r²SCAN+U gives Rb2KNpF8 in I-4m2 an electrons per atom (filled shells, Rb 4p) of 6.0, a band centre from the valence band top (filled shells, Rb 4p) of -7.49 eV, an electrons per atom (filled shells, K 3p) of 6.0, a band centre from the valence band top (filled shells, K 3p) of -10.34 eV, an electrons per atom (filled shells, Np 6d) of 1.2 and a band centre from the valence band top (filled shells, Np 6d) of -3.47 eV.

r²SCAN+rVV10 gives C₉H₁₀ClF₂NPd in P1̄ an electrons per atom (filled shells, C 2p) of 2.8, a band centre from the valence band top (filled shells, C 2p) of -5.24 eV, an electrons per atom (filled shells, Cl 3p) of 5.5, a band centre from the valence band top (filled shells, Cl 3p) of -2.72 eV, an electrons per atom (filled shells, F 2p) of 5.2 and a band centre from the valence band top (filled shells, F 2p) of -6.39 eV.

DFT-r2SCAN gives MgPd₂PtO₆ in Cmmm an electrons per atom (filled shells, Pd 4d) of 8.0, a band centre from the valence band top (filled shells, Pd 4d) of -4.55 eV, an electrons per atom (filled shells, Pt 5d) of 8.1, a band centre from the valence band top (filled shells, Pt 5d) of -3.31 eV, an electrons per atom (filled shells, O 2p) of 4.9 and a band centre from the valence band top (filled shells, O 2p) of -4.69 eV.

r²SCAN+rVV10 predicts that HgN₂F₂ in C2/m has an electrons per atom (filled shells, Hg 5d) of 9.9, a band centre from the valence band top (filled shells, Hg 5d) of -3.78 eV, an electrons per atom (filled shells, N 2p) of 3.0, a band centre from the valence band top (filled shells, N 2p) of -4.45 eV, an electrons per atom (filled shells, F 2p) of 5.7 and a band centre from the valence band top (filled shells, F 2p) of -2.43 eV.

r²SCAN+rVV10 predicts that La₆RuBi₂ in P6̄2m has an electrons per atom (filled shells, Bi 6s) of 1.6, a band centre from the Fermi level (filled shells, Bi 6s) of -10.85 eV, an electrons per atom (filled shells, Bi 6p) of 3.6 and a band centre from the Fermi level (filled shells, Bi 6p) of -2.50 eV.

DFT-r2SCAN gives Y₂V₂Co₁₅ in R3̄m an electrons per atom (filled shells, Y 4d) of 2.4, a band centre from the Fermi level (filled shells, Y 4d) of -2.71 eV, an electrons per atom (filled shells, V 3d) of 4.0, a band centre from the Fermi level (filled shells, V 3d) of -2.04 eV, an electrons per atom (filled shells, Co 3d) of 7.8 and a band centre from the Fermi level (filled shells, Co 3d) of -2.80 eV.

DFT-r2SCAN predicts that Mg₂Cu₇Al₁₂ in P6̄ has an electrons per atom (filled shells, Cu 3d) of 9.7, a band centre from the Fermi level (filled shells, Cu 3d) of -4.22 eV, an electrons per atom (filled shells, Al 3p) of 2.4 and a band centre from the Fermi level (filled shells, Al 3p) of -4.29 eV.

DFT-r2SCAN predicts that Ni₃Cu₄Zn in C2/m has an electrons per atom (filled shells, Ni 3d) of 8.9, a band centre from the Fermi level (filled shells, Ni 3d) of -1.65 eV, an electrons per atom (filled shells, Cu 3d) of 9.8, a band centre from the Fermi level (filled shells, Cu 3d) of -3.04 eV, an electrons per atom (filled shells, Zn 3d) of 10 and a band centre from the Fermi level (filled shells, Zn 3d) of -7.62 eV.

DFT-r2SCAN predicts that Cu₂CoTe₃ in C2/m has an electrons per atom (filled shells, Cu 3d) of 9.7, a band centre from the Fermi level (filled shells, Cu 3d) of -3.11 eV, an electrons per atom (filled shells, Co 3d) of 7.9, a band centre from the Fermi level (filled shells, Co 3d) of -1.77 eV, an electrons per atom (filled shells, Te 5s) of 1.8 and a band centre from the Fermi level (filled shells, Te 5s) of -11.83 eV.

DFT-r2SCAN gives Ca₂NiIr₃As₄ in P4̄m2 an electrons per atom (filled shells, As 4p) of 3.7 and a band centre from the Fermi level (filled shells, As 4p) of -4.69 eV.

DFT-r2SCAN gives Ba3Pt7In2 in R-3m an electrons per atom (filled shells, In 5p) of 2.3 and a band centre from the Fermi level (filled shells, In 5p) of -3.95 eV.

r²SCAN+rVV10 gives BaSrPdAl in R3m an electrons per atom (filled shells, Ba 5p) of 6.0, a band centre from the Fermi level (filled shells, Ba 5p) of -14.24 eV, an electrons per atom (filled shells, Pd 4d) of 9.5, a band centre from the Fermi level (filled shells, Pd 4d) of -3.31 eV, an electrons per atom (filled shells, Al 3p) of 2.5 and a band centre from the Fermi level (filled shells, Al 3p) of -1.97 eV.